Computed values

At the r²SCAN+rVV10 level, Cd1 Na2 S2 (P21/c) shows a crystallographic density Dx of 3.17 g/cm^3, an energy relative to competing phases of 59 meV atom⁻¹ and a crystal binding energy relative to isolated atoms of 3.00 eV per atom.

According to r²SCAN, Be5 C6 N2 Si5 (P3m1) has a crystallographic density Dx of 3.04 g/cm^3, an energy relative to competing phases of 96 meV atom⁻¹ and a crystal binding energy relative to isolated atoms of 5.88 eV per atom.

Experiment gives Cr1 F6 K1 Mn1 (tetragonal) a density of 3.377 g/cm³ (X-ray density). According to PBE, Cr1 F6 K1 Mn1 (F-43m) has a crystallographic density Dx of 3.25 g/cm^3 and a crystal binding energy relative to isolated atoms of 4.39 eV per atom.

According to PBE, Eu1 Rb4 Se6 Si2 (C2) has a crystallographic density Dx of 3.92 g/cm^3 and a crystal binding energy relative to isolated atoms of 3.43 eV per atom.

According to r²SCAN, Al1 Rh1 U1 (P-62m) has a crystallographic density Dx of 10.77 g/cm^3, a crystal binding energy relative to isolated atoms of 5.53 eV per atom and a density of states at the Fermi level of 0.77 per eV per atom.

According to r²SCAN, Cd1 Hg3 Te4 (P-43m) has a crystallographic density Dx of 7.17 g/cm^3, an energy relative to competing phases of 3 meV atom⁻¹, a crystal binding energy relative to isolated atoms of 1.73 eV per atom and a density of states at the Fermi level of 0.002 per eV per atom.

According to r²SCAN+rVV10, Al1 Cl7 Se1 (R3m) has a crystallographic density Dx of 2.18 g/cm^3, an energy relative to competing phases of 23 meV atom⁻¹ and a crystal binding energy relative to isolated atoms of 2.83 eV per atom.

According to r²SCAN+U, MnTi3O6 (P1) has a crystallographic density Dx of 4.51 g/cm^3 and an energy relative to competing phases of 12 meV atom⁻¹.

According to PBEsol, Mg5 Pr1 Pt2 (Immm) has a crystallographic density Dx of 6.38 g/cm^3 and a density of states at the Fermi level of 0.50 per eV per atom.

According to r²SCAN, Cl6 Gd1 Li1 Rb2 (Fm-3m) has a crystallographic density Dx of 3.23 g/cm^3, an energy relative to competing phases of 11 meV atom⁻¹ and a crystal binding energy relative to isolated atoms of 3.89 eV per atom.

At the r²SCAN level, Al1 Ga1 Sc2 (Amm2) shows a crystallographic density Dx of 3.92 g/cm^3, an energy relative to competing phases of 51 meV atom⁻¹, a crystal binding energy relative to isolated atoms of 4.17 eV per atom and a density of states at the Fermi level of 0.62 per eV per atom.

According to r²SCAN+U, Co2FeSb3O12 (P21212) has a crystallographic density Dx of 6.23 g/cm^3 and an energy relative to competing phases of 49 meV atom⁻¹.

According to r²SCAN, Mn1 Re3 Th2 (P63/mmc) has a crystallographic density Dx of 15.15 g/cm^3, an energy relative to competing phases of -58 meV atom⁻¹, a crystal binding energy relative to isolated atoms of 6.41 eV per atom and a density of states at the Fermi level of 0.59 per eV per atom.

According to r²SCAN+U+rVV10, perovskite KVF3 (Pm-3m) has a crystallographic density Dx of 3.50 g/cm^3 and an energy relative to competing phases of -24 meV atom⁻¹.

According to PBE, Mn3 Re1 (Pm-3n) has a crystallographic density Dx of 11.69 g/cm^3, an energy relative to competing phases of 89 meV atom⁻¹, a crystal binding energy relative to isolated atoms of 4.82 eV per atom and a density of states at the Fermi level of 1.05 per eV per atom.

According to r²SCAN+rVV10, As1 Na1 Zn1 (F-43m) has a crystallographic density Dx of 4.71 g/cm^3, an energy relative to competing phases of 174 meV atom⁻¹ and a crystal binding energy relative to isolated atoms of 2.32 eV per atom.

Experiment gives SnS (orthorhombic, Pnma) a density of 5.22 g/cm³ (298 K). According to r²SCAN, SnS (P63mc) has a crystallographic density Dx of 3.65 g/cm^3 and an energy relative to competing phases of 121 meV atom⁻¹.

Measurements on Cr2S3 (R-3) find a density of 3.77 g/cm³ (rhombohedral). Measurements on Cr2S3 (phase not stated) find a cohesive energy of 4.05 eV per atom (heats of formation). At the r²SCAN level, rhombohedral Cr2S3 (R-3) shows a crystallographic density Dx of 3.86 g/cm^3, an energy relative to competing phases of -55 meV atom⁻¹ and a crystal binding energy relative to isolated atoms of 4.21 eV per atom.

At the PBE level, Hf2 Mg1 O5 (Cmcm) shows a crystallographic density Dx of 7.05 g/cm^3, an energy relative to competing phases of 8 meV atom⁻¹ and a crystal binding energy relative to isolated atoms of 7.00 eV per atom.

At the r²SCAN level, half-Heusler TiPtGe shows a crystallographic density Dx of 9.97 g/cm^3, an energy relative to competing phases of -232 meV atom⁻¹ and a crystal binding energy relative to isolated atoms of 5.72 eV per atom.

Experiment gives Cu1 Ga1 Se4 Sn1 (tetragonal) a density of 5.42 g/cm³ (calculated from X-ray cell). According to r²SCAN+rVV10, Cu1 Ga1 Se4 Sn1 (I-4) has a crystallographic density Dx of 5.46 g/cm^3 and a crystal binding energy relative to isolated atoms of 3.56 eV per atom.

According to r²SCAN, Al3 Fe4 W1 (Im-3m) has a crystallographic density Dx of 8.58 g/cm^3, an energy relative to competing phases of 101 meV atom⁻¹, a crystal binding energy relative to isolated atoms of 4.78 eV per atom and a density of states at the Fermi level of 0.82 per eV per atom.

At the PBE level, Ca1 Cu1 Mg1 (Pnma) shows a crystallographic density Dx of 3.08 g/cm^3, a crystal binding energy relative to isolated atoms of 2.45 eV per atom and a density of states at the Fermi level of 0.53 per eV per atom.

According to PBE, Na2Ir3CuB4 (C2) has a crystallographic density Dx of 8.57 g/cm^3, an energy relative to competing phases of 8 meV atom⁻¹, a crystal binding energy relative to isolated atoms of 5.47 eV per atom and a density of states at the Fermi level of 0.15 per eV per atom.